[rev-vdW-DF2 on r2SCAN+rVV10 geometries] single Bi atom on S-deficient freestanding monolayer 1T-SnS2, with a closest pair of S atoms removed from the top and bottom surfaces (remark: not checked against measurements): cross-layer diffusion barrier starting at the landing site = 1.90 eV, out-of-plane migration barrier through the layer, starting at the deepest site = 1.91 eV
[rev-vdW-DF2 on r2SCAN+rVV10 geometries] Li single atom on defective free-standing 1H-WSe2 monolayer with one missing W atom (remark: not checked against measurements; a trap on the path costs more to leave; from below, a trap on the path costs more to leave; leaving the opening costs more): crossing barrier from the upper face to the lower face, with the landed adatom as initial state = 0.04 eV, bottom-to-top penetration barrier (Eb) from the as-landed adsorbed state = 0.04 eV
[RPBE on r2SCAN+rVV10 geometries] one Au atom on free-standing monolayer 1H-WS2 with two S vacancies, one in each face and as close as they can be (remark: not checked against measurements): cross-layer diffusion barrier starting at the landing site = 4.54 eV
[HSE06+rVV10 on r2SCAN+rVV10 geometries] Y single atom on pristine InSe monolayer, free-standing (remark: not checked against measurements; a trap on the path costs more to leave): cross-layer diffusion barrier starting at the landing site = 1.31 eV
[r2SCAN+rVV10] one Cs atom on free-standing graphene with a divacancy whose 4 rim atoms each carry one H (remark: not checked against measurements): cross-layer diffusion barrier starting at the landing site = 8.27 eV
[HSE06+rVV10 on r2SCAN+rVV10 geometries] one Ga atom on free-standing graphene with a six-atom hole (one ring) whose 6 rim atoms each carry one H (remark: not checked against measurements): cross-layer diffusion barrier starting at the landing site = 1.88 eV
[rev-vdW-DF2 on r2SCAN+rVV10 geometries] single Mg atom on S-deficient freestanding monolayer 1T-SnS2, with a closest pair of S atoms removed from the top and bottom surfaces (remark: not checked against measurements; may not be converged; a trap on the path costs more to leave): cross-layer diffusion barrier starting at the landing site = 1.09 eV
[rev-vdW-DF2 on r2SCAN+rVV10 geometries] one Rh atom on free-standing monolayer 1H-MoS2 with O in place of one S of the upper face (remark: not checked against measurements): crossing barrier from the upper face to the lower face, with the landed adatom as initial state = 3.32 eV, bottom-to-top penetration barrier (Eb) from the as-landed adsorbed state = 3.70 eV